Computed values

Crystal  Space group  System  Theory  Remark  Result  experiment
Zr2Ti2BiSb  I4mm  -  HSE12s  -  theoretical band gap 0.0 eV  -
BaHfO<sub>8</sub>P<sub>2</sub>  P-3m1  -0.75% isotropic strain within the (0001) plane  DFT (r2SCAN)  without LO-TO splitting  top optical phonon 1219 cm⁻¹  -
F<sub>6</sub>RhSb  R-3  -  PET-OMat-S (machine-learned potential)  without LO-TO splitting  top optical phonon 490 cm⁻¹  -
chalcopyrite MgSb<sub>2</sub>Si  -  -  hybrid DFT (HSE06)  -  volume 30 Å³ per atom  -
SiTaTi  Fmmm  -  r²SCAN+SOC  -  density of states within about 0.2 eV of the Fermi level 0.622 states/eV per atom  -
SrNiSO6  P312  -  hybrid DFT (HSE06)  -  mean electron mass 2.86 electron masses  -
LiScAlBiO6  R3  -  BEEF-vdW  -  elastic Debye temperature 510.9 K  -
Ca<sub>2</sub>SrTe<sub>3</sub>  P-3m1  -  PET-OMat-S+D3(BJ) (machine-learned potential)  -  shear modulus (Hill average) 24.29 GPa; Young's modulus (Hill average) 60.57 GPa; elastic constant C11 70.88 GPa; elastic constant C12 21.07 GPa; elastic constant C13 28.39 GPa; elastic constant C33 61.52 GPa  -
Hf<sub>4</sub>S<sub>9</sub>TeZr  P3m1  -1.5% strain applied along the [11-20] axis  SCAN+rVV10  -  density of states within about 0.4 eV of the Fermi level 0.172 states/eV per atom  -
AsCMgSc<sub>2</sub>  P4/mmm  -  SevenNet-0 (machine-learned potential)  -  lowest optical phonon at the zone centre (negative if imaginary) -98.51 cm⁻¹  -
Ge<sub>2</sub>LaRu  R-3m  using the LaNiGe<sub>2</sub> cell parameters  PET-OMat-S (machine-learned potential)  -  lowest optical phonon at the zone centre (negative if imaginary) 120.2 cm⁻¹  -
MgO<sub>2</sub>Zn  R3m  +1% isotropic strain within the (0001) plane  DFT-PBEsol  -  lowest optical phonon at the zone centre (negative if imaginary) 119.4 cm⁻¹; mean lattice thermal conductivity at 300 K 39.96 W/(m K); lattice thermal conductivity across the c axis at 300 K 45.94 W/(m K); lattice thermal conductivity along the c axis at 300 K 28.00 W/(m K); mean lattice thermal conductivity at 300 K with a single isotope of each element 43.29 W/(m K)  -
CdCu<sub>2</sub>S<sub>2</sub>Se<sub>2</sub>Sn  C2  -  DFT (r2SCAN)  -  highest zone-centre vibration of the computed cell 324.3 cm⁻¹  -
AlAuNb  P-6m2  -  hybrid DFT (HSE06)  doubtful: it includes the strain energy of another functional's geometry  energy of formation -0.3 eV per atom  -
HgMg3S2Te2  P3m1  -  WC  -  energy of formation -0.9 eV per atom  -
strontium telluride  P6<sub>3</sub>/mmc  -2.4% strain applied along the [11-20] axis  DFT (r2SCAN)  -  lattice constant a 4.668 Å; lattice constant c 8.146 Å; density 4.729 g/cm³; mean distance to the nearest neighbour 3.355 Å; shortest distance from Te to its first shell of neighbours 3.355 Å; longest distance from Te to its first shell of neighbours 3.372 Å  unstrained SrTe (rock-salt, Fm-3m): density = 4.83 g/cm³